formula & space group & system & theory & result \\
\hline
Sr6BiAl(BO3)6 & R-3, no. 148 & - & r2SCAN meta-GGA & rms displacement along one axis at 298 K (Sr) 0.087 Å; rms displacement along one axis at 298 K (Bi) 0.078 Å; rms displacement along one axis at 298 K (Al) 0.070 Å; rms displacement along one axis at 298 K (B) 0.079 Å; rms displacement along one axis at 298 K (O) 0.095 Å \\
Sr3Al3Ge2SbO14 & P321, no. 150 & at 300 kelvin & r2SCAN meta-GGA & cubic forces at classical thermal displacements percent of harmonic 15; four phonon percent of heat carrying phonons scattering 17; tunnelling percent of conductivity 22 \\